DFT results

* Ag15Al16RhSe24S8 (P1, #1): r²SCANh calculated Eg 2.06 eV
* CeCmO4 (R-3m, #166): r²SCAN shear modulus 37 GPa, Young's modulus 104 GPa
* AgIrO3 (Fd-3m, #227): r²SCAN mean atomic volume 12.8 Å^3/atom
* Cu2Mn4TeSe6S (R-3m, #166): r²SCAN compression modulus 70 GPa